Computed values

Formula, System, Theory, Remark, Reacting H-Cl distance at the transition state [Å], Reacting Mo-O distance at the transition state [Å], Reacting O-H distance at the transition state [Å], Reacting Mo-Cl distance at the transition state [Å]
amorphous HfO2 with 6.7 OH per nm², "reaction O-H* + MoO2Cl2 → O-MoO2Cl* + HCl at a full inhibitor layer of 3-hexyne (bound by hexyne + H* → C6H11*; 2.5 per nm²), 1.19 nm² cell", r²SCAN+rVV10, an unconfirmed saddle; one patch of a glass that a learned potential made, 1.48, 1.84, 1.30, 2.95
clean W(110) surface, "reaction [C4H10O3Si]H* + MoCl5 → [C4H10O3Si]MoCl4* + HCl at a full inhibitor layer of butyltrihydroxysilane (bound by Si(nBu)(OH)3 → SiC4H11O3* + ½ H2; 5.4 per nm²), less one molecule per cell,, 1.48 nm² cell", r²SCAN+rVV10, an unconfirmed saddle; the reference layer relaxed to a lower form, 1.31, 2.11, 2.03, 2.55